Zr3Co2Cu (P4/mmm, tetragonal), -0.5% biaxial strain parallel to (001)
functional: r²SCAN
strain perpendicular to the (001) plane: 0.601 %

MnFeF6 (R-3), on the lattice of MnNiF6
functional: GGA-PBEsol
single-crystal elastic constant C13: 36.26 GPa
single-crystal elastic constant C33: 112.5 GPa
single-crystal elastic constant C44: 61.45 GPa
maximum spin magnetic moment on a single atom: 3.635 μB
ν (Hill average): 0.107
polycrystalline longitudinal elastic wave velocity v_l: 4.620 km s⁻¹

Y6FeAs2 (P-62m, hexagonal)
functional: HSE12
theoretical band-gap energy: 0.00 eV

BaCaGeS4 (P21/m, monoclinic), -3% strain along [100], no Poisson relaxation
functional: r²SCAN
theoretical band-gap energy: 2.92 eV

ZnSe (R3m)
functional: mTASK
theoretical band-gap energy: 3.00 eV
expt.: ZnSe (F-43m): band gap = 2.58 eV (298 K)

Cu4N (Pm-3m, cubic), cell parameters taken from Co4N
functional: LDA
N(E) within ~0.2 eV of E_F: 0.259 states/eV per atom

LaCuO3 (R-3c, rhombohedral)
functional: PBEsol+D3(BJ)
N(E) within ~0.2 eV of E_F: 0.269 states/eV per atom

LaVSe4 (I41/a, tetragonal)
functional: PET-OMAD-S (machine-learned potential)
remark: without LO-TO splitting
highest Γ-point phonon frequency: 365 cm⁻¹

Cr2Co3Cu (P4/mmm, tetragonal)
functional: GGA-PBEsol
N(E) within ~0.2 eV of E_F: 1.195 states/eV per atom
spin polarization near the Fermi level: -14.61 %
maximum spin magnetic moment on a single atom: 0.310 μB

Y3Co4As4 (Immm)
functional: PET-OMat-S (machine-learned potential)
mean atomic volume: 17.1 Å^3/atom

Hg2SeTe (P-4m2), P-4m2 order with 33% unlike pairs
functional: Stillinger-Weber (force field)
mean atomic volume: 30.8 Å^3/atom

NbW7 (P4/mmm, tetragonal)
functional: PBEsol+DMFT
maximum long-time d-shell magnetic moment in the paramagnetic phase: 0.029 μB
instantaneous d-shell moment (maximum over sites): 1.692 μB
ratio of the quasiparticle effective mass to the band mass: 1.009